Within r2SCAN, a free-standing 3.09 nm thick (010) film of orthorhombic TiSi2 in Fddd (with a the shortest axis and c the longest, 45 atomic layers, both faces Si-terminated and cut 0.72 Å above the next Ti layer, 300 K, current along [100], by projection on atomic spheres) is found to have a layer-resolved ballistic conductance fraction (layer 31 from the top, Si plane) of 0.5 %, a layer-resolved ballistic conductance fraction (layer 32 from the top, Ti plane) of 4.8 %, a layer-resolved ballistic conductance fraction (layer 33 from the top, Si plane) of 0.6 %, a layer-resolved ballistic conductance fraction (layer 34 from the top, Si plane) of 0.7 %, a layer-resolved ballistic conductance fraction (layer 35 from the top, Ti plane) of 5.3 % and a layer-resolved ballistic conductance fraction (layer 36 from the top, Si plane) of 0.5 %.
The etch step CH2F2(g) → CH2F (on 1 S) + F (on 1 Zn) (CH2F2 breaking its C-F bond) on adsorbate-free zinc-blende ZnS(110) surface (1.22 nm² cell) was studied in r²SCAN+rVV10, where its q_Bader(Zn, reacting atom) at the TS equals 1.08 e, its q_Bader(S, reacting atom) at the TS equals -0.83 e, its q_Bader(C, reacting atom) at the TS equals 0.85 e and its q_Bader(F, reacting atom) at the TS equals -0.70 e.
the homogeneous gas reaction in which SiH(CH3)3 and SiCl(CH3)3 swap ligands to yield SiHCl(CH3)2 and Si(CH3)4 was studied in r²SCAN-D4//ωB97X-D3(BJ) (remark: not checked against measurements), where its TS enthalpy at 298 K relative to separated reactants (singlet pathway, step 1 of 2) equals 217.3 kJ/mol.
Within RPBE on r²SCAN geometries, an extra Au atom in amorphous WN (relaxed from the largest voids, mean over sites) (remark: the same calculation in r2SCAN missed its lab check; a learned potential made the glass; an estimate, as the glass settled further at some sites; some hops end in hardly any well; single hops understate the barrier to diffusion) is found to have an E_sol at the saddle point of the easiest hop, referenced to bulk Au of 3.02 eV.